Computed values

compound & space group & system & functional & remark & result \\
\hline
gas-phase dissociative ionization e⁻ + ZnMe(SiMe3) → ZnMe + SiMe3⁺ + 2 e⁻ & - & - & B2GP-PLYP-D3(BJ)//ωB97X-D3(BJ) & not checked against measurements & thermodynamic energy threshold E_thr at 0 K 9.03 eV \\
H-terminated Si(001)-(2×1) slab with both in-plane lattice constants changed by −3.0% & - & neutral Pb atom on Si's site, simulation cell of area 2.22 nm² & HSE06-D3(BJ)//r2SCAN+rVV10 & its k-points omit Γ, so the gap may be too wide & calculated gap of the thin slab with its surface states (with Pb in the sixth atomic layer) 1.49 eV; highest occupied level of the slab (with Pb in the sixth atomic layer, relative to vacuum) -5.06 eV; lowest unoccupied level of the slab (with Pb in the sixth atomic layer, relative to vacuum) -3.57 eV; calculated gap of the thin slab with its surface states (with Pb in the ninth atomic layer) 1.48 eV; highest occupied level of the slab (with Pb in the ninth atomic layer, relative to vacuum) -5.04 eV; lowest unoccupied level of the slab (with Pb in the ninth atomic layer, relative to vacuum) -3.56 eV \\
a polycrystalline hcp Ru interconnect line with a 1 nm nonconducting liner & - & trench twice as deep as wide, 295 K, diffuse walls, grain length a third of the conductor's width & r2SCAN + a Boltzmann-Landauer line model & not checked against measurements; some of the line model's inputs missed their lab checks; the functionals differ widely on the bulk resistivity; the grain boundaries' resistance may not be converged & line resistance per unit length at 12 nm trench width 1370 Ω/μm \\
zinc-blende SiGe & F-43m & N migration by the interstitial mechanism, an ordered alloy, path: the lowest for long-range travel, charge -1 & GGA-PBEsol & not checked against measurements & activation energy for migration 1.01 eV; migration volume (positive if pressure raises the barrier) -0.8 Å3; dE_m/dε for in-plane biaxial strain, (001) plane (ε > 0 in tension, min. over orientations) -95 meV/%; maximum ∂E_m/∂ε_biax over orientations, (001) plane, tensile strain positive 205 meV/%; minimum strain derivative of the migration barrier over orientations, uniaxial stress along [110] (tensile strain positive) -45 meV/%; maximum strain derivative of the migration barrier over orientations, uniaxial stress along [110] (tensile strain positive) 168 meV/% \\
AuAl & P21/m & Au_i, β = 92° & LAK + defect scattering theory & not checked against measurements & direction-averaged residual resistivity per atomic percent in the dilute limit 11.2 μΩ cm per at.% \\
amorphous Si3N4 with 4.3×10¹⁴ cm⁻² NH2 and 4.3×10¹⁴ cm⁻² NH & - & inhibitor layer of butanoic acid (bound by nPrCOOH + NH2* → C4H7O2* + NH3), 1.16 nm² periodic slab, molecular surface concentration 0.9 nm⁻² & r2SCAN+rVV10 & one patch of a glass that a learned potential made; the slab has a lower form & projected vdW area of the molecules per unit surface area, overlaps counted once 0.24; maximum opening diameter 8.4 angstrom; average adsorbate height above the surface (to the top atom of each molecule) 3.5 angstrom \\
gaseous bis(acetylacetonato)nickel (Ni(acac)2) & - & Ni atom (bonded to 4 O), one molecule in free space & PBEsol ΔSCF on r2SCAN+rVV10 geometries & its lab check passed, but lacked some of these elements; its calibration, in a metal, may not carry over; functionals disagree widely; less sure for a transition metal in a compound & Ni 2p3/2 BE (vs. E_vac, one-point calibration to experiment) 859.42 eV \\
the reaction TiHF3* → TiF3* + H* on Al-terminated γ-TiAl(110) & - & - & r2SCAN+rVV10//rev-vdW-DF2 & the same calculation in rev-vdW-DF2 missed its lab check; the saddle is mainly another motion than the bond's breaking; the slab's lower magnetic state isn't used & E_a from the adsorbed reactant 0.58 eV \\
4H-SiC & P63mc & Nb_C, 4H crystal, defect of charge +1, Nb sitting off the k-type C lattice site, carrier-phonon scattering omitted, orientation-averaged & HSE06 (partly with r2SCAN force constants) + T-matrix and Boltzmann transport & the same calculation in r2SCAN missed its lab check on dopants that give free carriers; the defect's scattering is probably a little low; from a small supercell, whose images affect the defect strongly & concentration of defects at which the phonon thermal conductivity at 300 K falls by 10% 1.3e+18 cm^-3; concentration of defects at which the phonon thermal conductivity at 300 K falls by 50% 2.4e+19 cm^-3 \\
neutral aqueous hydrolysis of Si(OSiH3)2(OH)–OSiH3 (a cluster mimicking SiO2) at the Si–O bond & - & microsolvated by 3 additional waters, in pure water, associative channel & B3LYP-D4/C-PCM & this method missed its lab check & ΔG(lower → upper point) at T = 25 °C using the barrier-determining pair from ωB97M-V 90.4 kJ/mol \\
IrAl & Pm-3m & suspended 0.83 nm diameter [100]-oriented nanowire, wire stoichiometry Al6Ir6, 12 atoms in the 1D unit cell, temperature 300 K, axial current flow & r²SCAN & not checked against measurements & conductance in the ballistic limit 6.83 G₀; ballistic conductance normalised to cross-sectional area 0.984 ×10¹⁵ S/m²; ballistic conductance per area normalized to the bulk value 3.05; CRTA conductivity divided by the bulk value at identical τ 2.62 \\
the reaction SiHF* → SiH* + F* on Rh(211) & - & - & harmonic transition-state theory on optB88-vdW//rev-vdW-DF2 & the same calculation in rev-vdW-DF2 missed its lab check on barriers & base-10 logarithm of the forward reaction rate constant in s⁻¹ at 200 °C 2.0; base-10 logarithm of the forward reaction rate constant in s⁻¹ at 300 °C 3.9; base-10 logarithm of the forward reaction rate constant in s⁻¹ at 400 °C 5.3; log10 of the reverse reaction rate per site in s⁻¹ at unit coverages and 300 °C 5.0 \\
MgO & Fm-3m & vacancy of Mg next to a vacancy of Mg, charge -2, spin 1, about D2h symmetry, nucleus: O with 6 Mg at 2.09 to 2.16 Å, 2.68 Å from the atom with the most spin, mean of 2 alike & HSE & - & local p-channel spin population (PAW-sphere projection) 0.091 electrons \\
second transition state in the aqueous cleavage of the Ga-O bond of Ga(OH)2(H2O)-OIn(OH)2(H2O) (a cluster model of an oxide of In, Ga, Zn or Sn, such as IGZO or ITO) by HCl & - & 3 further explicit waters, etchant at 1 mol/L, its parts already together, a path on which the metal first binds the new group; at this point: Ga-O breaks & B3LYP-D4/C-PCM & - & Ga-O bond distance (bond to the leaving group) 2.909 angstrom; imaginary-mode frequency ν_i (magnitude) 73 cm-1 \\
α-cristobalite SiO2(101) with 4.9 single silanols per nm² & - & etch step (*O)3SiF + HCOOH(g) → (*O)2SiF(OCHO) + *OH (HCOOH breaking the Si-O back bond), 1.63 nm² cell & HSE06-D3(BJ)//r2SCAN+rVV10 & r2SCAN+rVV10 missed its lab check on barriers & activation energy from the adsorbed state 1.48 eV; energy of the transition state with respect to the infinitely separated reactants 0.79 eV; reverse activation energy 0.10 eV \\
CH4 on an otherwise clean Pt(111) surface & - & molecularly adsorbed at 0.94 per nm² & r2SCAN+rVV10 & - & net charge of the adsorbed species by Bader partitioning 0.00 e; Δφ upon adsorption -0.13 eV \\